We ran PBEsol on rescaled r2SCAN geometries on a freestanding 2.2 nm thick membrane with (0001) surface orientation, made of Nb1 Si2 [P6_222] (10-layer slab) (remark: this method missed its lab check on elements' work functions) and found that its Φ is 4.09 eV.
We ran PBEsol on rescaled r2SCAN geometries on a free-standing 2.05 nm diameter [100] nanowire of Nb [Im-3m] (60 atoms per repeat) (remark: this method missed its lab check on elements' work functions) and found that its Φ is 4.06 eV.
We ran r2SCAN+rVV10 on initially bare CoSi2(111), ending in a Si-Co-Si trilayer, after adsorbing 8.2 Cl per nm² (1.10 nm² cell) and found that its electron work function is 5.92 eV and its work function shift with respect to the unmodified surface is 0.59 eV.
We ran RPBE on rescaled r2SCAN geometries on a freestanding 1.19 nm thick membrane with (111) surface orientation, made of Au [Fm-3m] (5 layers of atoms, upper face decorated with ordered nitrogen adatoms at an areal density of 6.8 nm⁻²) (remark: this method missed its lab check on elements' work functions) and found that its WF (avg. of top and bottom faces) is 5.45 eV.
We ran RPBE on rescaled r2SCAN geometries on a free-standing 1.1 nm thick (111) film of OsSi [Pm-3m] (13 atomic layers, both faces Si-terminated) (remark: this method missed its lab check on elements' work functions) and found that its Φ is 5.02 eV.
We ran rev-vdW-DF2 on an adlayer of atomic Cu on Al/Cu-terminated θ-CuAl2(101) (cell cross-section 1.41 nm^2) (remark: the surface itself rearranges) and found that its work function of the adsorbate-covered surface at 6.4 per nm² is 4.50 eV, its mean Bader charge per adsorbate at 6.4 per nm² is -1.16 e, its work function of the adsorbate-covered surface at 23.4 per nm² is 5.06 eV and its mean Bader charge per adsorbate at 23.4 per nm² is -0.51 e.
When CH3* on Ir(100) (cell cross-section 1.19 nm^2) is calculated with rev-vdW-DF2, the work function of the adsorbate-covered surface at 0.8 per nm² is 5.61 eV, the mean Bader charge per adsorbate at 0.8 per nm² is -0.09 e, the work function of the adsorbate-covered surface at 3.4 per nm² is 5.20 eV, the mean Bader charge per adsorbate at 3.4 per nm² is -0.11 e, the work function of the adsorbate-covered surface at 5.0 per nm² is 5.02 eV and the mean Bader charge per adsorbate at 5.0 per nm² is -0.13 e.
We ran RPBE//r2SCAN+rVV10 on the Rh(111) surface carrying 4.0 adsorbed iodine atoms per nm², with no termination before adsorption (0.75 nm^2 surface supercell) (remark: r2SCAN+rVV10 missed its lab check on level shifts; r2SCAN+rVV10's magnetism here may be an artefact) and found that its electron work function is 4.16 eV and its work function shift with respect to the unmodified surface is -0.83 eV.
When initially bare Ag(111), after adsorbing 13.9 O per nm² (0.86 nm² cell) is calculated with r2SCAN+rVV10 (remark: a rebuilt layer, which a real surface needn't reach; this method missed its lab check on level shifts), the electron work function is 5.33 eV and the work function shift with respect to the unmodified surface is 0.82 eV.
When the Ru(10-10) surface carrying 26.2 adsorbed hydrogen atoms per nm², with no termination before adsorption (0.92 nm^2 surface supercell) is calculated with rev-vdW-DF2//r2SCAN+rVV10 (remark: r2SCAN+rVV10 missed its lab check on level shifts; r2SCAN+rVV10's magnetism here may be an artefact), the electron work function is 5.02 eV and the work function shift with respect to the unmodified surface is 0.00 eV.
We ran DFT (r2SCAN) on a freestanding 1.07 nm thick membrane with (10-11) surface orientation, made of Si2 V1 [P6_222] (atomic layers: 23, termination: Si on both faces, as-cut spacing to next Si layer: 0.60 Å) (remark: this method missed its lab check on elements' work functions; magnetic here, unlike the bulk, perhaps spuriously) and found that its Φ is 5.11 eV.
We ran RPBE on rescaled r2SCAN geometries on a freestanding 1.18 nm thick membrane with (111) surface orientation, made of Mo [Im-3m] (13 layers of atoms, upper face decorated with ordered chlorine adatoms at an areal density of 5.8 nm⁻²) (remark: this method missed its lab check on elements' work functions) and found that its WF (avg. of top and bottom faces) is 4.12 eV.
When a freestanding 1.16 nm thick membrane with (101) surface orientation, made of Al3 Hf1 [I4/mmm] (tI8 D0₂₂ lattice, 13-layer slab cut 0.90 Å above the next Al layer, Al termination top and bottom) is calculated with DFT (r2SCAN) (remark: this method missed its lab check on elements' work functions; partly reconstructed from the ideal cut), the Φ is 4.20 eV.
When the reconstructed C54 TiSi2(001) slab with 0.6 F per nm² adsorbed (1.57 nm^2 surface supercell) is calculated with rev-vdW-DF2//r2SCAN+rVV10 (remark: a rebuilt layer, which a real surface needn't reach), the electron work function is 4.62 eV and the work function shift with respect to the unmodified surface is 0.04 eV.
When a freestanding 0.73 nm thick membrane with (110) surface orientation, made of Ni [Fm-3m] (6-layer slab) is calculated with DFT-PBEsol (remark: this method missed its lab check on elements' work functions), the Φ is 4.58 eV.
When an isolated [111] nanowire with a diameter of 0.87 nm, made of Ru1 Si1 [Pm-3m] (Ru12Si12 per period, 24 atoms in total) is calculated with RPBE on rescaled r2SCAN geometries (remark: this method missed its lab check on elements' work functions), the Φ is 4.47 eV.
We ran r2SCAN+rVV10 on one Cd atom on free-standing graphene bearing a double vacancy with 4 rim substitutions alternating between N and O (adsorption configuration, supercell of 70 atoms excluding the adatom) and found that its Φ (atom side) is 3.88 eV.
When the Cu(100) surface carrying 3.9 adsorbed fluorine atoms per nm², with no termination before adsorption (1.01 nm^2 surface supercell) is calculated with r2SCAN+rVV10 (remark: this method missed its lab check on level shifts), the electron work function is 5.71 eV and the work function shift with respect to the unmodified surface is 1.11 eV.
We ran rev-vdW-DF2//r2SCAN+rVV10 on initially bare cubic TaN(100), after adsorbing 5.2 H per nm² (0.77 nm² cell) (remark: r2SCAN+rVV10's magnetism here may be an artefact; the slab may be too thin; the starting surface has a lower form) and found that its electron work function is 5.31 eV and its work function shift with respect to the unmodified surface is 1.80 eV.